The (100) surface of In3NSb2 [I-4m2] (6.3 Å film) was studied in DFT-r2SCAN, where its surface energy γ equals 0.43 J/m^2.

Within DFT (LDA), PtNi3(11-20) surface [No. 166] (film thickness 6.5 Å) is found to have a D(E) averaged from about 0.2 eV below to about 0.2 eV above E_F of 1.858 states/eV per atom, a spin polarization near the Fermi level of -67.31 % and a maximum atom-resolved spin moment of 0.793 μB.

MgBeSnPbP4 [No. 82] was studied in DFT-PBEsol, where its direction-averaged hole mass m_h (harmonic mean) equals 0.198 m₀, its G_VRH equals 32.30 GPa, its E_VRH equals 83.08 GPa, its C11 equals 88.75 GPa, its C12 equals 52.03 GPa and its C13 equals 49.71 GPa.

Within HISS, ordered BaPd3Ga0.5Al0.5(11-20) surface [No. 148] (film thickness 13.3 Å) is found to have a WF of 3.54 eV.

Within DFT-PBEsol, ReTe2(001) surface [No. 205] (film thickness 6.5 Å) is found to have a D(E) averaged from about 0.2 eV below to about 0.2 eV above E_F of 0.535 states/eV per atom.

BaBi2O6 [P-31m] was studied in r²SCAN+rVV10, where its volume equals 17.2 Å³/atom.

Within SCAN, a neutral selenium monovacancy (next to 3 Hg and 1 Zn) in Hg2ZnSe3 [No. 156] (cell size N_atoms = 24) is found to have a calculated energy separation between the highest filled and lowest empty states of 0.140 eV.

HfTa2WC4 [No. 160] was studied in AM05 (remark: doubtful: it includes the strain energy of another functional's geometry), where its formation energy from the elements equals -0.56 eV per atom.